Computed values

Crystal; Symmetry; Case; Theory; Remark; Substitution energy [eV]
fcc copper; -; substitutional As impurity, 1 of 27 replaced; DFT (r2SCAN); doubtful; 0.32
Au4 Ca2 Ga1 Zn3; C222; Ag-for-Au substitution (site 3 of 3), 1 of 12 replaced; DFT (PBEsol); -; 0.86
ordered W₀.₅Mo₀.₅Se₀.₅Te₁.₅; P3m1; Fe-for-Mo substitution (site 1 of 2), 1 of 6 replaced; SevenNet-l3i5 (machine-learned potential); doubtful: it includes the strain energy of another functional's geometry; 0.78
C1 Ga6 Ta10; P3̄1m; Si-for-Ga substitution, 1 of 12 replaced; r²SCAN+SOC; doubtful: it includes the strain energy of another functional's geometry; -0.89
In4NP2As; Pm; Si substituting for As, 1 in 4; DFT (PBEsol); -; 1.41
ferric titanate (Fe₂TiO₅); C2/c; vanadium-for-Ti substitution, 1 of 4 replaced; TM; doubtful: it includes the strain energy of another functional's geometry; 2.07
Cl9 Nb2 S4 Tl5; Immm; Si-for-Tl substitution (6-fold site), 1 of 10 replaced; SevenNet-l3i5 (machine-learned potential); doubtful: it relaxed to a cell whose proportions differ from the given one's by over 8%; 2.43
HfS3; P21/m; Nb substituting for Hf, 1 in 12; OFR2; doubtful: it includes the strain energy of another functional's geometry; 1.87
zircon (ZrSiO₄); -; B-for-Si substitution, 1 of 8 replaced; DFT (PBEsol); -; 3.78
TiSiO4; F-43m; Ga substituting for Si, 1 in 4; DFT (r2SCAN); -; 5.98
TaIr2Cu; P4/mmm; Hf substituting for Ta, 1 in 8; DFT (PBEsol); -; -1.06
A15 trimolybdenum silicide; Pm3̄n; Re-for-Si substitution, 1 of 8 replaced; DFT (PBEsol); -; 2.32
ordered In₀.₂₅Al₀.₇₅As₀.₂₅Sb₀.₇₅; P1; P-for-As substitution, 1 of 4 replaced; revTPSS; doubtful: it includes the strain energy of another functional's geometry; -0.04
B2 PdAl; Pm-3m; Li substituting for Al, 1 in 16; hybrid DFT (HSE06); doubtful; 0.05
Ge1 O6 Ti2; P4₂/mnm; Sb-for-Ti substitution, 1 of 8 replaced; r²SCAN+D3(BJ); doubtful: it includes the strain energy of another functional's geometry; 5.77
Ge1 La6 Te5; C2/m; Cl-for-Te substitution (site 3 of 3), 1 of 15 replaced; DFT (PBEsol); -; 0.03